DFT results

With r²SCAN+rVV10, we obtain for Ag_3 on F-terminated TiN(111), F filling every site of the next N layer (most stable isomer lying flat on the surface) (remark: an idealized termination) a shortest Ag-Ag distance within the cluster of 2.66 Å, a shortest distance to a surface F atom of 2.78 Å, a net Bader charge on the cluster of 0.67 e, a net Hirshfeld spin moment on the cluster of 0.0 μB and an adhesion energy against the free cluster frozen in this shape (positive if bound) of 0.80 eV.